PtAu (P4/nmm) by PBEsol → room-temperature resistivity 10.1 uOhm cm; vs experimental value: Au0.5Pt0.5 (alloy): resistivity = 43.5 μΩ cm (quenched single-phase solid solution, approximate maximum near 50% Au)
Ta-Ir compound TaIr (P4/mmm, tetragonal) by PBEsol → room-temperature resistivity 14.1 uOhm cm
Zr₂NTe (P6₃/mmc, hexagonal) by r2SCAN → room-temperature resistivity 29.8 uOhm cm
calcium copper nickel phosphide (CaCuNiP₂) (I4̄m2, tetragonal) by r2SCAN → room-temperature resistivity 13.7 uOhm cm
Ca-Pd-Ag compound Ca₃PdAg₂ (P4/mmm, tetragonal) by PBEsol → room-temperature resistivity 12.0 uOhm cm
Nb-Zn compound NbZn₂ (P6/mmm, hexagonal) by PBEsol → room-temperature resistivity 32.5 uOhm cm
calcium copper carbide (CaCu₂C₂) (Fddd, orthorhombic), on the lattice of CaRu2C2 by PBEsol → room-temperature resistivity 63.4 uOhm cm
hafnium cobalt phosphide (HfCoP) (P6̄2m, hexagonal), on the lattice of NbCoP by r2SCAN (remark: doubtful) → room-temperature resistivity 116.4 uOhm cm
barium gold cadmium germanide (BaAuCdGe₂) (I4̄m2, tetragonal) by r2SCAN → room-temperature resistivity 27.6 uOhm cm
Hf-Ag compound Hf₃Ag (P4/mmm, tetragonal) by PBEsol → room-temperature resistivity 37.6 uOhm cm
BaCu2Ni (R3m), on the lattice of BaIr2Ni by PBEsol → room-temperature resistivity 11.5 uOhm cm
vanadium molybdenum nitride (VMo₃N₄) (P6̄m2, hexagonal) by r2SCAN → room-temperature resistivity 29.4 uOhm cm
AgAl3 (Pmmn) by r2SCAN → room-temperature resistivity 4.9 uOhm cm
titanium zirconium vanadium carbide (Ti₄ZrV₃C₄) (R3m, rhombohedral) by PBEsol → room-temperature resistivity 84.4 uOhm cm
Ti2ZnGa (I4/mmm) by r2SCAN → room-temperature resistivity 27.6 uOhm cm
Ta-Pd compound Ta₂Pd (P4/nmm, tetragonal) by PBEsol → room-temperature resistivity 21.6 uOhm cm